Calculated properties

Formula	Space group	Functional	Remark	Result
SnMgN2	P3m1, no. 156	PET-OMAD-S (machine-learned potential)	-	shear modulus (Hill average) 59.52 GPa; Young's modulus (Hill average) 153.6 GPa; elastic constant C11 221.8 GPa; elastic constant C12 96.66 GPa; elastic constant C13 65.64 GPa; elastic constant C33 203.9 GPa
Sn4SSe2Te	Pmmm, no. 47	LDA	doubtful	shear modulus (Hill average) 27.98 GPa; Young's modulus (Hill average) 72.38 GPa; Poisson's ratio (Hill average) 0.293; longitudinal speed of sound in a polycrystal 3.897 km/s; transverse speed of sound in a polycrystal 2.108 km/s; elastic Debye temperature 236.1 K
Ni2CoRh3	R32, no. 155	SevenNet-0 (machine-learned potential)	-	shear modulus (Hill average) 68.99 GPa; Young's modulus (Hill average) 186.2 GPa; highest zone-centre vibration of the computed cell 274.6 cm⁻¹; energy of mixing from RhCo and RhNi in the P-6m2 structure 5.279 meV/atom
Li2Cs2Br3Cl	P4mm, no. 99	PET-OMat-S (machine-learned potential)	-	shear modulus (Hill average) 5.55 GPa; Young's modulus (Hill average) 14.74 GPa; highest zone-centre vibration of the computed cell 363.2 cm⁻¹; energy of mixing from CsLiBr2 and CsLiCl2 in the P4/nmm structure 6.573 meV/atom; Poisson's ratio (Hill average) 0.327
Ni3CoSi8	Pm-3m, no. 221	PET-OMat-S (machine-learned potential)	-	shear modulus (Hill average) 45.99 GPa; Young's modulus (Hill average) 124.9 GPa; energy of mixing from NiSi2 and CoSi2 in the Fm-3m structure -25.04 meV/atom
Hg5CdS6	P31m, no. 157	Stillinger-Weber (force field)	-	shear modulus (Hill average) 26.72 GPa; Young's modulus (Hill average) 70.79 GPa; highest zone-centre vibration of the computed cell 356.0 cm⁻¹; energy of mixing from CdS and HgS in the P63mc structure 0.018 meV/atom; Poisson's ratio (Hill average) 0.325; longitudinal speed of sound in a polycrystal 3.776 km/s
Nb5TaN6	P-62m, no. 189	PET-OMAD-S (machine-learned potential)	-	shear modulus (Hill average) 173.6 GPa; Young's modulus (Hill average) 435.9 GPa; elastic constant C11 509.3 GPa; elastic constant C12 197.8 GPa; elastic constant C13 181.9 GPa; elastic constant C33 535.7 GPa
BiSc2LaO6	R3, no. 146	GGA-PBEsol	-	shear modulus (Hill average) 64.32 GPa; Young's modulus (Hill average) 165.1 GPa; elastic constant C11 259.4 GPa; elastic constant C12 128.3 GPa
Ge3Si3N8	P-6	PET-OMat-S+D3(BJ) (machine-learned potential)	-	shear modulus (Hill average) 95.29 GPa; Young's modulus (Hill average) 247.1 GPa; elastic constant C11 335.6 GPa; elastic constant C12 157.2 GPa; elastic constant C13 95.44 GPa; elastic constant C33 456.0 GPa
Cd3Pb9Se4S2Te6	C2/m, no. 12	PET-OMAD-S (machine-learned potential)	-	shear modulus (Hill average) 19.56 GPa; Young's modulus (Hill average) 51.57 GPa; highest zone-centre vibration of the computed cell 170.2 cm⁻¹; energy of mixing from Pb3CdSe2Te2 and Pb3CdS2Te2 in the R-3m structure 1.281 meV/atom; Poisson's ratio (Hill average) 0.319; longitudinal speed of sound in a polycrystal 3.019 km/s
NbVCN	P3m1, no. 156	SevenNet-0 (machine-learned potential)	-	shear modulus (Hill average) 103.0 GPa; Young's modulus (Hill average) 273.9 GPa; elastic constant C11 402.9 GPa; elastic constant C12 193.7 GPa; elastic constant C13 154.8 GPa; elastic constant C33 619.6 GPa
AlBCO	P3m1, no. 156	rev-vdW-DF2	-	shear modulus (Hill average) 65.17 GPa; Young's modulus (Hill average) 160.0 GPa; elastic constant C11 477.1 GPa; elastic constant C12 120.4 GPa; elastic constant C13 14.64 GPa
Co3Ge2S2	R-3m, no. 166	PET-OMat-S (machine-learned potential)	-	shear modulus (Hill average) 63.93 GPa; Young's modulus (Hill average) 160.1 GPa; elastic constant C11 183.7 GPa; elastic constant C12 68.24 GPa; elastic constant C13 63.96 GPa; elastic constant C33 210.2 GPa
AgLi	R-3m, no. 166	PET-OMat-S (machine-learned potential)	-	shear modulus (Hill average) 11.90 GPa; Young's modulus (Hill average) 32.43 GPa; elastic constant C11 43.28 GPa; elastic constant C12 37.59 GPa; elastic constant C44 27.51 GPa; Poisson's ratio (Hill average) 0.363
LaYGeI2	P2/m	PBE+D3(BJ)	-	shear modulus (Hill average) 15.15 GPa; Young's modulus (Hill average) 38.01 GPa; highest zone-centre vibration of the computed cell 193.3 cm⁻¹; energy of mixing from La2GeI2 and Y2GeI2 in the R-3m structure 10.42 meV/atom; Poisson's ratio (Hill average) 0.254
Bi2MnSe2Te2	R-3m, no. 166	SevenNet-l3i5+D3(BJ) (machine-learned potential)	-	shear modulus (Hill average) 17.70 GPa; Young's modulus (Hill average) 46.22 GPa; elastic constant C11 69.07 GPa; elastic constant C12 33.67 GPa; elastic constant C13 28.53 GPa; elastic constant C33 46.68 GPa